DFT results

Formula; Space group; Case; Theory; Remark; Result
proton bound to O at the head-to-tail 90° domain wall on (101) in tetragonal PbTiO3; -; q = +1, defect site (0.5, 0, 0.5) in the nonpolar parent cell, 89 Å² of wall per defect; PBEsol on r²SCAN+rVV10 geometries; "not checked against measurements; the periodic cell distorts the wall's potential step; uncorrected for its images' field, which can attract the wall"; "binding energy to the wall (positive if they attract) 0.109 eV; size of its energy difference between the two domains 0.000 eV"
α-Al2O3; R-3c; vacancy of O, net spin 0 μB at charge 0 and 1 μB at charge -1; HSE06; "one charge is never the lowest (negative U); such energies were too low in their lab check"; "vertical photoionization energy (electron release from charge -1) 2.08 eV; vertical emission energy if radiative (hole capture at charge -1) 6.03 eV"